DFT results

VMoSe₄ (Pmma, No. 51) | rVV10 | density of electronic states g(E) within roughly 0.4 eV on either side of the Fermi level: 0.566 states/eV per atom | near-EF spin polarization: -12.13 % | largest on-site spin moment: 0.491 Bohr magnetons
ordered Ba₀.₅Ca₀.₅ (R3̄m, No. 166) | rev-vdW-DF2 | density of electronic states g(E) within roughly 0.4 eV on either side of the Fermi level: 1.355 states/eV per atom
YFeSi (P4/nmm), neutral Y vacancy, 24-atom cell | r2SCAN+rVV10 | density of electronic states g(E) within roughly 0.4 eV on either side of the Fermi level: 0.748 states/eV per atom
Hf2Zr2N3 (P-1), neutral N vacancy (next to 2 Hf and 4 Zr), 28-atom cell | BEEF-vdW | density of electronic states g(E) within roughly 0.4 eV on either side of the Fermi level: 0.406 states/eV per atom